First-principles data

## double perovskite Ba2NiMoO6, interstitial O (O_i) diffusion, path: the easiest that leads in all three directions
r²SCAN+U on a learned potential's paths results
3D migration barrier: 1.11 eV

## bismuthinite (Bi2S3) in Pnma, Bi migration by the vacancy mechanism, charge: 3, path: the easiest that leads in all three directions
r²SCAN+rVV10 on a learned potential's paths results
3D migration barrier: 1.73 eV

## AgCoPaO4 in Imma, Ag vacancy (V_Ag) diffusion, ion charge: 1, path: the easiest that leads in all three directions
r²SCAN+U on a learned potential's paths results
3D migration barrier: 0.52 eV

## Ruddlesden-Popper strontium orthotitanate, Sr vacancy (V_Sr) diffusion, ion charge: 2, path: the easiest that leads in all three directions
r²SCAN on a learned potential's paths results
3D migration barrier: 4.40 eV

## beta-molybdenum disilicide in P6_222, Si vacancy (V_Si) diffusion, path: the easiest that leads in all three directions
r²SCAN on a learned potential's paths results
3D migration barrier: 0.79 eV

## GdAgSi in P-62m, Gd vacancy (V_Gd) diffusion, path: the easiest that leads in all three directions
r²SCAN on a learned potential's paths results
3D migration barrier: 3.18 eV

## hcp Ru in P63/mmc, Ru migration by the vacancy mechanism, path: the easiest that leads in all three directions
r²SCAN on a learned potential's paths results
3D migration barrier: 2.40 eV

## BaPd2InGa in P4/nmm, Ba vacancy (V_Ba) diffusion, path: the easiest that leads in all three directions
r²SCAN on a learned potential's paths results
3D migration barrier: 4.01 eV